Computed values

r2SCAN run on Ta₃W₂Si₃B (#193) finished: calculated density = 13.24 g/cm^3, energy above the lowest-energy combination of other phases = 35 meV per atom, cohesive energy of the solid = 7.17 eV per atom, total DOS at the Fermi energy = 0.53 per eV per atom